{"formula": "trigonal ordered Ta0.5Nb0.5WC2", "sg": "P3m1", "case": "neutral tungsten vacancy (site 1 of 2), 32-atom cell", "xc": "PBEsol", "density of states within about 0.4 eV of the Fermi level [states/eV per atom]": 0.230}
{"formula": "HfZr3O8", "sg": "P1", "xc": "PBEsol", "calculated band gap [eV]": 3.90}